{"formula": "Na2CaHfTe4", "sg": "P2/m, No. 10", "case": "pressurized to 6 GPa", "xc": "PBEsol", "remark": "doubtful: differences from other cells or methods may come from unequal k-meshes, smearings or other settings", "lowest optical phonon frequency at Γ (imaginary shown as negative) [cm⁻¹]": 45.39}
{"formula": "Y2S2Se", "sg": "Immm, No. 71", "xc": "PET-OMAD-S (machine-learned potential)", "G_VRH [GPa]": 25.87, "VRH-averaged elastic modulus E [GPa]": 66.78, "Poisson's ratio (Voigt–Reuss–Hill average)": 0.291, "polycrystalline longitudinal sound velocity [km/s]": 4.683, "aggregate shear-wave velocity VS [km/s]": 2.543, "elastic-constant Debye temperature TD [K]": 282.8}
{"formula": "CsRbSr2Bi2", "sg": "P4mm, No. 99", "xc": "LDA", "volume per atom [Å^3/atom]": 45}
{"formula": "Ca2InGaN2", "sg": "P4mm, No. 99", "case": "pressurized to 6 GPa", "xc": "AM05", "volume per atom [Å^3/atom]": 16}
{"formula": "AgCuPS4", "sg": "I-4, No. 82", "case": "(001) plane strained biaxially by -4.5%", "xc": "PET-OMAD-S (machine-learned potential)", "lowest optical phonon frequency at Γ (imaginary shown as negative) [cm⁻¹]": 58.50}
{"formula": "BeZn2S3", "sg": "Imm2, No. 44", "case": "pressurized to 9 GPa", "xc": "r2SCAN", "theoretical bandgap [eV]": 3.3}
{"formula": "In2Sb2S3Se3", "sg": "R3m", "xc": "LDA", "remark": "doubtful", "average electron effective mass [m_0]": 0.27}
{"formula": "BaSr3Ni4Si4", "sg": "I4mm, No. 107", "case": "(100) plane strained biaxially by +2.25%", "xc": "r²SCAN+SOC", "remark": "doubtful", "strain energy [meV/atom]": 4.711}